Calculated properties

1. GeTa₂ (No. 139): PET-OMat-S (machine-learned potential) G_Hill 88.22 GPa, VRH-averaged elastic modulus E 228.0 GPa, elastic stiffness coefficient c11 272.9 GPa, elastic stiffness coefficient c12 159.7 GPa, elastic stiffness coefficient c13 105.7 GPa, elastic stiffness coefficient c33 357.7 GPa